First-principles data

| Compound | Symmetry | System | Theory | Remark | Result |
|---|---|---|---|---|---|
| the reaction Al(CH3)I2* → Al(CH3)I* + I* on Al/Sc-terminated Al3Sc(111) | - | - | harmonic transition-state theory on optB88-vdW//rev-vdW-DF2 | the same calculation in rev-vdW-DF2 missed its lab check on barriers | log10(k_f/s⁻¹) at 200 °C 12.2; log10(k_f/s⁻¹) at 300 °C 12.3; log10(k_f/s⁻¹) at 400 °C 12.3; log10 of the site-normalized backward rate constant in s⁻¹ at unit coverages, 300 °C 10.9; log10 of the reaction probability per incident gas molecule at 300 °C 0.0 |
| restructured, hydroxylated h-La2O3(0001) surface bearing OH, after OH-to-Cl exchange at 2.5 sites per nm² | - | simulation cell with a 1.20 nm² cross-section parallel to the surface | r2SCAN+rVV10 | - | mean net atomic charge (Bader) before modification, surface La that gains 1 added Cl neighbours 2.15 e; avg. Bader partial charge, surface La carrying 1 added Cl, after modification 2.13 e; starting mean length of the surviving La–O back bonds at surface La to which 1 added Cl will be bonded 2.530 Å; mean La–O back-bond length after modification, intact back bonds of surface La bonded to 1 added Cl 2.505 Å |
| InGaZnO4 in the amorphous state | - | O atom (bonded to 3 In and 1 Zn; 3.93 Å from the defect) at interstitial H (charge -1; as H on metal; nearest metals Zn at 1.6 Å, Ga at 1.8 Å, Ga at 2.7 Å, In at 3.1 Å and Ga at 3.3 Å) | r2SCAN | such values missed their lab check; a learned potential made the glass; usually not the lowest form at this charge | C_Q (e²qQ/h) of ¹⁷O -2.97 MHz; asymmetry parameter of the nuclear quadrupole interaction 0.89 |
| bimolecular gas-phase exchange Zn(CH3)2 + AlCl3 → Zn(CH3)Cl + Al(CH3)Cl2 | - | - | PW6B95-D3(BJ)//ωB97X-D3(BJ) | not checked against measurements | enthalpy of reaction at 298 K -21.1 kJ mol⁻¹ |
| C impurity diffusion in bulk bcc-Mo | - | - | RPBE | the same calculation in r2SCAN missed its lab check | substitutional carbon energy relative to the most stable carbon state there 1.24 eV; relative stability of the C interstitial (energy above the lowest-energy C state there) 0.00 eV |
| GaAs | F-43m | Shockley partial with its Burgers vector at 90° to the dislocation line, Burgers vector 1/6⟨112⟩, line along ⟨110⟩, glide plane (111), core structure: glide set, with the double-period reconstruction, dipole array with cores 20 Å apart | dielectric-dependent r2SCAN hybrid on r2SCAN geometries | not checked against measurements | total energy per unit length of dislocation line, E_core + E_el + E_SF, As/Ga core average 0.575 eV/Å |
| amorphous-phase Rh80C20 | - | structure obtained by quenching the liquid | LDA on PBEsol geometries | some light atoms bonded to each other; not fully relaxed; a learned potential made the glass | density of states at the Fermi level 1.2 states/(eV atom) |
| amorphous HfO2 with 6.7 OH per nm² | - | pentanenitrile adsorbed, 1.19 nm² cell | r2SCAN+rVV10 | one patch of a glass that a learned potential made | shortest adsorbate–surface N–Hf distance (N of the adsorbate, Hf of the surface) 2.44 Å; net charge of the adsorbed molecule by Bader charge analysis 0.01 e |
| amorphous In-Ga-O with In:Ga = 1:5 | - | Ga atom (bonded to 6 O; to 5 O without the defect; 2.81 Å from the defect) at interstitial H (charge -1; as a hydroxyl; nearest metals Ga at 2.3 Å, Ga at 2.4 Å, In at 2.6 Å, Ga at 2.8 Å and Ga at 3.0 Å) | LAK on r2SCAN geometries | such values missed their lab check; a learned potential made the glass; metals trap two of the electrons, and in HSE06 such forms are almost never as stable as charge +1 | ⁷¹Ga NMR quadrupolar coupling parameter C_Q 14.9 MHz |
| RuAl | Pm-3m | isolated [100] nanowire with a diameter of 1.17 nm, made, 24 atoms per unit cell, composition Al12Ru12, T = 300 K, transport along the wire axis | RPBE on rescaled r2SCAN geometries | not checked against measurements; functionals differ widely on its moments | G_ball 14.1 G₀; ballistic conductance normalised to cross-sectional area 1.00 ×10¹⁵ S/m²; area-normalized ballistic conductance relative to bulk 0.807; conductivity normalised by its bulk value at the same constant τ 0.552; G↑/(G↑ + G↓) in the ballistic limit (↑ = majority spin) 54 % |
| gaseous GeCl(OH)3 | - | name: chlorotrihydroxygermane | binary-encounter-Bethe (BEB) theory on Hartree-Fock orbitals with an ωB97M-V threshold | not checked against measurements | maximum total electron ionization cross section σ_max 10.5 Å²; electron energy at the peak of the ionisation cross section 86 eV |
| Si2N2O | Cmc2_1 | vacancy-hydrogen pair (Vac_N–H_i), charge +1, spin 1/2, about C1 symmetry, nucleus: Si with 1 H at 1.55 Å, 1 O at 1.59 Å and 2 N at 1.69 to 1.71 Å, 3.52 Å from the atom with the most spin, mean of 2 alike | r2SCAN on HSE06 geometries | this charge is never the stable one; the isotropic part lacks core polarization | ²⁹Si a_iso -199 MHz; anisotropic ²⁹Si hyperfine constant b (A∥ = a + 2b) -18.2 MHz |
| ZnF2(110) with one added ZnF2 unit | - | reaction Zn* + 2 F* + 2 Hacac(g) → Zn(acac)2(g) + 2 HF(g) at the added Zn atom (originally bonded to 5 F), 1.65 nm² cell | rev-vdW-DF2//r2SCAN+rVV10 | r2SCAN+rVV10 missed its lab check on which materials etch | total reaction energy per atom removed 0.99 eV |
| isolated neutral Mn–Kr atom pair | - | lowest-energy electronic solution found | scalar-relativistic r2SCAN | - | ε_HOMO(R = 3.25 Å) -4.26 eV; ε_HOMO(R = 3.5 Å) -4.38 eV; ε_HOMO(R = 3.75 Å) -4.46 eV |
| wurtzite Al0.83Sc0.17N doped with 8.33% Lu on the cation sites | - | fully relaxed, single Al36Sc8Lu4N48 SQS, single domain | LDA | not checked against measurements | stiffness tensor element c11 316 GPa; stiffness tensor element c12 155 GPa; stiffness tensor element c13 135 GPa; stiffness tensor element c33 233 GPa; stiffness tensor element c44 100 GPa |
| F-43m SiGe host with carbon incorporated at 3.7% of the silicon lattice positions (8.7×10²⁰ cm⁻³) | - | non-SOC calculation, ordered alloy host at its undoped r2SCAN lattice constants, periodic neutral impurity array | TASK on r2SCAN geometries | the same calculation in HSE06 missed its lab check; other states lie between the host-like edges | calculated Δ(E_C − E_V) on doping for the host-like band edges 0.022 eV |
| gaseous InHI | - | name: hydridoiodoindium | ωB97M-V//ωB97X-D3(BJ) | not checked against measurements | vertical IP 7.94 eV; adiabatic ionization energy (AIE) 7.04 eV; AEA 2.33 eV |
| CH3CHC(O)CHCHCHCH on Ni(111) | - | - | RPBE//rev-vdW-DF2 | the same calculation in rev-vdW-DF2 missed its lab check; close to its periodic image, so may depend on the cell's size | formation energy relative to CH4(g), H2O(g) and H2(g) 9.44 eV |
| gas-phase reaction Al(CH3CH(CH2)CH3)2(Me-amd) → Al(CH3CH(CH2)CH3)(Me-amd)(CH2) + CH3CHCH3 | - | Me-amd: N,N'-dimethylacetamidinate | a collision-limit estimate on CCSD(T)//PBE0-D3(BJ) with Lindemann falloff | not checked against measurements | log10(k_max / s⁻¹) at 300 °C in 100 Pa N2, with k_max an upper bound on the rate constant -9.5 |
| WC | P-6m2 | free-standing 2.41 nm thick (0001) film, 17 atomic layers, both faces W-terminated | r2SCAN | - | relaxed interlayer spacing d_1,2 (layers numbered from the top) 1.356 Å; relaxed interlayer spacing d_2,3 (layers numbered from the top) 1.447 Å; relaxed interlayer spacing d_3,4 (layers numbered from the top) 1.409 Å |
| α-Al2O3 | R-3c | tin substitutional on aluminum (Sn_Al) | r2SCAN with HSE06 band edges | such peaks were too low in GaN; this method missed its lab check on levels | luminescence peak if a centre of charge -1 captures a hole radiatively 4.45 eV |
| Al | Fm-3m | pair of substitutional manganese (replacing aluminum) and interstitial hydrogen atoms, 108-site supercell, pair separation 1.73 Å, 3 common host neighbors, H coordinated by 3 Al | RPBE on rescaled r2SCAN geometries | not checked against measurements; takes r2SCAN's k-mesh correction, which is too large for this functional; the functionals find different magnetic states | E_bind (> 0 attractive, < 0 repulsive) 0.088 eV |
| neutral hydrolysis of the Si–H bond of SiGe in aqueous media (cluster model: Si(GeH3)2F–H) | - | +3 explicit H2O, pure H2O, associative | r2SCAN-D4/SMD//B3LYP-D4 | this method missed its lab check | free energy of activation ΔG_act (25 °C, max. rise from reactants or any prior minimum) 59.2 kJ mol⁻¹; log10 of the Eyring rate constant per bond (s⁻¹) in pure water at 25 °C 2.4 |
| ordered Hf0.5Zr0.5O2 | P2_1 | interstitial fluorine atom (F_i), ordered phase of the alloy | DD-RSH-CAM | a lower state may be missing; the guest may have taken a host atom's site; a charge may not be stable; the carriers may be the host's own; this method missed its lab check | transition level ε(2+/3+) measured from the VBM 1.02 eV; transition level ε(2+/3+) measured down from the CBM 5.72 eV; transition level ε(1+/2+) measured from the VBM 1.24 eV; transition level ε(1+/2+) measured down from the CBM 5.50 eV |
| *CHC → *C2 + *H on Ru(0001) predosed with oxygen to 3.9 atoms nm⁻² | - | 1.02 nm² of surface per periodic cell | r2SCAN+rVV10//rev-vdW-DF2 | not checked against measurements | ΔE of reaction with adsorbates at infinite separation 0.71 eV |
| gas-phase dissociation SnHMe3 → SnHMe2 + CH3 | - | - | B2GP-PLYP-D3(BJ)//ωB97X-D3(BJ) | not checked against measurements | bond strength (BDE, 0 K) 2.90 eV |
| chlorine transfer from adsorbed SiCl3 to the Si-terminated (10-11) surface of hexagonal MoSi2 to form adsorbed SiCl2 | - | - | rev-vdW-DF2 | the saddle is mainly another motion than the bond's breaking | stretched Cl-Si bond length in the TS geometry (bond breaking) 2.10 Å; ν‡ (magnitude of the imaginary frequency, fixed slab) 49 cm^-1; net adsorbate charge at the transition state from Bader analysis -0.27 e; ΔZPE‡ (forward) -0.01 eV |
| gas-phase dissociative ionization e⁻ + MoO(acac) → MoO + acac⁺ (rearranged) + 2 e⁻ | - | acac: acetylacetonato | B2GP-PLYP-D3(BJ)//ωB97X-D3(BJ) | not checked against measurements; a ground state's spin is unsure | thermochemical threshold at 0 K 13.66 eV |
| amorphous In-Ga-Zn oxide (In:Ga:Zn = 1:1:4) | - | O vacancy (charge +1; the missing O was bonded to 4 Zn; nearest metals Zn at 1.9 Å, Zn at 2.1 Å, Zn at 2.3 Å, Zn at 3.1 Å and In at 3.5 Å) | LAK on r2SCAN geometries | not checked against measurements; a learned potential made the glass; this form is never the stable one in HSE06 | rms width of the whole ESR spectrum from In, Ga and H hyperfine coupling 4.9 mT; standard deviation σ of the entire In, Ga and H hyperfine pattern in ESR after removing the nucleus with the largest contribution 1.9 mT; fractional spin participation ratio in a supercell of approximately 160 atoms 0.065 |
| bare Rh(111) | - | O atom (bonded to S, and to Rh of the surface) of intact adsorbed SOCl2, coverage 1.01 per nm² | r2SCAN ΔSCF on r2SCAN+rVV10 geometries | not checked against measurements; at best metastable, as a reacted form is lower | O 1s binding energy shift relative to O bonded to S in gas-phase SOCl2 (work function of the adsorbate-free surface added) -3.02 eV; O 1s initial-state shift vs. S-bound O in SOCl2(g), adsorbate-free surface work function added 0.14 eV; final-state relaxation contribution to the O 1s chemical shift from oxygen bonded to sulfur in the free SOCl2 molecule, vacuum-referenced by adding the adsorbate-free surface's work function -3.16 eV |
| wurtzite AlN | P63mc | C on N's site, charge -1 | r2SCAN | - | off-center displacement of C 0.03 Å |
| TS3 for In–P cleavage by HBr in the InP cluster model InCl2(H2O)-PH2 in aqueous solution | - | 3 further explicit waters, etchant at 1 mol/L, its parts already together, a path on which the metal first binds the new group; at this point: In-P breaks | ωB97M-V/SMD//B3LYP-D4 | - | In-P Wiberg bond order (bond to the leaving group) 0.08; IAO-derived charge of the indium center 1.14 e; IAO atomic charge on the departing P atom 0.05 e |